zirconium titanium silicide (ZrTiSi₄) in C2/m (ε_biax = +0.5% in the (010) plane) was studied in DFT (r2SCAN), where its longest Si–X distance (X = first-shell neighbor) equals 2.902 Å and its lattice strain perpendicular to the (010) planes equals -0.318 %.
CeC in Fm-3m was studied in SevenNet-l3i5 (machine-learned potential), where its atomic volume equals 17.5 Å^3/atom.
A two-dimensional structure of GeSb₂S₄ was studied in DFT (PBE), where its mean NN distance equals 2.661 Å, its distance between the outermost atomic planes equals 10.14 Å, its a-axis lattice constant equals 3.865 Å and its average first-shell bond length around the S site equals 2.815 Å.
intermetallic Gd₃RuRh₄ in Cmcm was studied in PBE+U, where its a-axis lattice constant equals 9.199 Å, its unit-cell parameter b equals 7.079 Å and its lattice parameter c equals 9.453 Å.
Mg₄GeSiO₈ in P3m1 was studied in PW91 (remark: doubtful: it includes the strain energy of another functional's geometry), where its ΔH_f equals -2.54 eV/atom.
Within SCAN, intermetallic Fe₈CuNi₃ in P-3m1 (at a pressure of 4 GPa) is found to have a total magnetic moment per atom of 1.99 μB/atom.
Within DFT (r2SCAN), SiGe in P-6m2 (ε_biax = -0.5% in the (10-10) plane) is found to have a lowest q = 0 optical phonon frequency ν_opt (minus sign if imaginary) of 73.95 cm⁻¹.
Within DFT (PBEsol), sodium antimonide (NaSb) in P4/mmm (ε_biax = +2% in the (001) plane) is found to have a lowest q = 0 optical phonon frequency ν_opt (minus sign if imaginary) of 108.2 cm⁻¹.